Calculations on the reaction Ru(C6H6)(tmm)* → Ru(tmm)* + C6H6* on Ru(0001) precovered with 7.5 NH per nm² (1.59 nm² cell, tmm: trimethylenemethane) with RPBE//rev-vdW-DF2 (remark: the layer has a lower arrangement that the search missed; the path may rise further; any barrier to entering the layer is left out; only an estimate, as no saddle converged) yield an energy of the transition state relative to the gas-phase reactant of 2.25 eV.
Calculations on the Na_{Si} defect in hafnon (hafnium silicate) with r²SCAN (remark: the spin is unsure) yield a local moment on the Na atom (charge 0, in its PAW sphere) of 0.00 μB and a local moment on the Na atom (charge -2, in its PAW sphere) of 0.01 μB.
Calculations on an In atom (with a share of the trapped electrons; neighbours O at 2.17, 2.18, 2.19 and 2.20 Å; H at 2.41 Å; nearest metal Ga at 2.71 Å; 2.07 Å from the defect) at an O vacancy with one H 2.3 Å away (charge -1; as H on metal; the missing O was bonded to 3 In and 1 Ga; the metals nearest to the vacant site are Ga at 1.8 Å, In at 2.1 Å, In at 2.3 Å, In at 2.7 Å and Zn at 3.0 Å) in amorphous indium gallium zinc oxide with an atomic ratio of In:Ga:Zn = 3:1:2 with r²SCAN (remark: not checked against measurements; a learned potential made the glass; the structure isn't a minimum in HSE06; it may ionize in a larger cell; metals trap two of the electrons, and in HSE06 such forms are almost never as stable as charge +1; without the cell's charged background, about 0.2 eV higher per unit of positive charge; with the core hole its sign may differ) yield an initial-state In 1s binding-energy shift (relative to its element's mean in the defect-free film) of -0.17 eV and an initial-state In 1s binding-energy shift (relative to the same atom without the defect) of 0.05 eV.
Calculations on the etch step *SbH2 + *SbH → *Sb + SbH3(g) (SbH3 forming from SbH2 and a neighbouring SbH; once the site has reacted with 3 HCl) on bare GaSb(110) (1.58 nm² cell) with rev-vdW-DF2//r²SCAN+rVV10 (remark: not checked against measurements; a better way to the gas may need less; includes a rearrangement after desorption; other bonds change too) yield a desorption energy of the gaseous product of 0.45 eV.
With optB88-vdW//rev-vdW-DF2, we obtain for an adlayer of CH2CHCHCH2 on Rh(100) (1.16 nm² cell) a mean adsorption energy per adsorbate (negative if bound) (0.9 per nm²) of -2.64 eV, a mean adsorption energy per adsorbate (negative if bound) (1.7 per nm²) of -2.61 eV, a mean adsorption energy per adsorbate (negative if bound) (2.6 per nm²) of -2.53 eV and a mean adsorption energy per adsorbate (negative if bound) (3.4 per nm²) of -2.43 eV.
With PBEsol on r²SCAN geometries, we obtain for vanadium diffusion via vacancies in cubic ruthenium aluminide (space group #221) (initial V substitution on the Ru sublattice with an Ru vacancy, most stable pair places V on an Al site, chemical-potential bounds set by the pure elements or zero vacancy formation energy, no other compounds considered) (remark: the same calculation in r2SCAN missed its lab check; an upper bound; diffusion in real samples may be far faster) an activation energy of diffusion with equilibrium vacancies (Ru-rich) of 3.43 eV and an activation energy of diffusion with equilibrium vacancies (Al-rich) of 2.17 eV.
Calculations on the gas-phase dissociation Fe(CO)3(py)⁺ → Fe(CO)3 + pyridine⁺ (py: pyridine) with ωB97M-V//ωB97X-D3(BJ) (remark: not checked against measurements; a ground state's spin is unsure) yield a dissociation energy at 0 K of 4.61 eV.
With rev-vdW-DF2, we obtain for Zn(C₂H₅)Cl* → Zn(C₂H₅)* + Cl* on Co(0001) (remark: this method missed its lab check; no saddle, as the path falls straight to the products; a reactant or product has no intact minimum) an energy of the proposed path's top relative to the gas-phase reactant of -1.06 eV.
With r²SCAN ΔSCF on r²SCAN+rVV10 geometries, we obtain for an F atom (bonded to P of the surface) of reacted SF6 (split into F3S (with no bond to the surface), 2 × F (on In) and F (on P)) on bare InP (110) substrate (coverage 0.68 × 10¹⁴ cm⁻²) (remark: not checked against measurements; other products may be lower) a core-level F 1s binding-energy shift (relative to F bonded to S in gaseous SF6) of -4.06 eV, an initial-state part of the F 1s shift (relative to F bonded to S in gaseous SF6) of -1.11 eV and a final-state (screening) part of the F 1s shift (relative to F bonded to S in gaseous SF6) of -2.95 eV.
With HISS, we obtain for the Tc_{Ti} defect in rutile titanium dioxide (total magnetization (μB): 3 for q = -2, 4 for q = -3) (remark: depends on the cell's size; this method missed its lab check) a transition level above valence band (-2/-3) of 3.32 eV and a transition level below conduction band (-2/-3) of 0.83 eV.
With HSE06, we obtain for Ga_{Zr}–Nb_{Zr} in monoclinic zirconia (lowest-energy structure taken separately for each charge) (remark: the supercell may bias an open shell's anisotropy; not checked against measurements) a change in formation energy at a hydrostatic volume change of -1.5% (charge -1, Fermi level at the valence band top) of -71 meV, a change in formation energy at a hydrostatic volume change of +1.5% (charge -1, Fermi level at the valence band top) of 87 meV, a change in formation energy at -2% biaxial strain in the (001) plane (charge -1, Fermi level at the valence band top) of -267 meV, a change in formation energy at +2% biaxial strain in the (001) plane (charge -1, Fermi level at the valence band top) of 219 meV, a change in formation energy at -1% strain under uniaxial stress along [100] (charge -1, Fermi level at the valence band top) of 1 meV and a change in formation energy at +1% strain under uniaxial stress along [100] (charge -1, Fermi level at the valence band top) of 2 meV.
Calculations on the reaction SiH3* → SiH2* + H* (decomposition of an adsorbed fragment; the group's H moves to a surface Si atom that is two bonds from its site) at the two atoms of one dimer (Si-SiH3 and Si-H) on otherwise clean Si(001)-2x1 strained in plane by +3.0% (2.51 nm² simulation cell) with r²SCAN+rVV10 (remark: a bare dimer is flat rather than buckled in some state; its electronic state is in doubt; on this stretched face a flat dimer may be lower) yield a zero-point correction to the reaction energy of -0.04 eV.
Calculations on Zr_{Y}–Va_{Y} in cubic yttrium oxide (space group #206) (charge -1, spin 1/2, on the Y site with 6 O at a mean 2.28 Å and the Y site with 6 O at a mean 2.28 Å, about C1 symmetry, nucleus: Y with 6 O at 2.20 to 2.37 Å, 2.28 Å from the atom with the most spin) with DD-PBE0 on HSE06 geometries (remark: this charge is never the stable one; the isotropic part lacks core polarization) yield an isotropic ⁸⁹Y hyperfine coupling a of 7.66 MHz and an axial ⁸⁹Y hyperfine coupling b (A∥ = a + 2b) of -0.17 MHz.
With ωB97X-D3(BJ), we obtain for the gas-phase protonolysis TS for MoO₂I₂ + H₂O₂ → MoO₂(OOH)I + HI (on the S = 0 spin surface) a magnitude of the imaginary frequency of 808 cm-1 and a total Hirshfeld charge on the first reactant's atoms of -0.05 e.
With LC-ωPBE-D3(BJ)/SMD//B3LYP-D4, we obtain for aqueous hydrolysis of the silicon–nitrogen bond by H2O in silicon nitride modeled as the SiF₃-NHSiH₃ cluster (associative pathway in pure water, 6 extra explicit H2O) (remark: this method missed its lab check; no saddle was found, so a constrained structure stands in for it) a Gibbs energy of the third transition state relative to the separated reactants (Si-N breaks, 25 °C) of -6.6 kJ/mol.
With transition-state theory on r²SCAN+rVV10, we obtain for a single Si adatom on bare NiAl(110) (remark: this method missed its lab check on barriers) a rate per path of hopping in the second easiest direction (25 °C) of 16 s⁻¹, a rate per path of hopping in the second easiest direction (100 °C) of 3100 s⁻¹, a rate per path of hopping in the second easiest direction (250 °C) of 1.3e+06 s⁻¹ and a rate per path of hopping in the second easiest direction (400 °C) of 3.8e+07 s⁻¹.